Computed values

crystal, case, functional, Hirshfeld atomic charge of Co [e], Hirshfeld charge on the acac ligand [e], q_Hirshfeld(CO) [e], Hirshfeld spin on Co, Hirshfeld α−β spin population on acac, Hirshfeld spin on the bound CO
gaseous Co(acac)(CO)⁻, "doublet, anion of: (acetylacetonato)(carbonyl)cobalt", ωB97X-D3(BJ), -0.06, -0.51, -0.43, 1.39, 0.02, -0.41